DFT results

1. BaTiSi3O9 [P-6c2], neutral Ba interstitial, 28-atom cell: WC (remark: doubtful) net μ_spin per cell 2 Bohr magnetons, maximum site-projected spin moment 0.909 Bohr magnetons
2. γ-bismuth tin oxide: SevenNet-0 (machine-learned potential) mean atomic volume 14.1 A^3/atom
3. beta1-Cu3Al, substitutional Ni on the Cu site (next to 4 Al and 4 Cu), 1/24 substitution: GGA-PBE (remark: doubtful: the k-mesh, or the interpolation on it, may be too coarse) electronic density of states near the Fermi level (within about 0.4 eV) 0.274 states/eV per atom
4. zincblende tin monocarbide(110) surface, H-passivated thin film, t = 7.2 Å: WC IP 4.55 eV
5. Pb2SSe(11-20) surface [R-3m, No. 166], 4.2 Å thick film: r²SCAN electron affinity χ 3.03 eV
6. Fe3Co2Ir2In [Pmmm]: GGA-PBEsol mean atomic volume 13.1 A^3/atom
7. TaNb3N4(100) surface [Imm2, No. 44], 7.4 Å thick film: r²SCAN WF 3.99 eV
8. HfZrO4 (hafnium zirconate) [P21, No. 4], (100)-oriented surface, 10.1 Å thick film: HSE computed Eg 4.89 eV
9. PtCu2(010) surface [P21/m, No. 11], 5.4 Å thick film: r²SCAN avg. NN distance rNN 2.501 Å, distance between the top and bottom atomic planes of the slab 3.944 Å, shortest interatomic distance 2.481 Å
10. Ti4CN3 [Pmmm, No. 47], neutral antisite N on the C sublattice, supercell size: 32 atoms: DFT-LDA mean outward displacement of first-shell atoms from the defect site 0.013 Å, max. displacement of host atoms 0.015 Å
11. Pt3Pd2Ni3Si4 [Pm, No. 6], neutral antisite Pt on the Ni sublattice (4-fold site), supercell size: 24 atoms: GGA-PBE mean outward displacement of first-shell atoms from the defect site 0.074 Å, max. displacement of host atoms 0.113 Å
12. 1T-titanium(IV) selenide [P-3m1, No. 164], two-dimensional crystal, 5L: PBE+D3(BJ) cleaving energy 0.63 J/m^2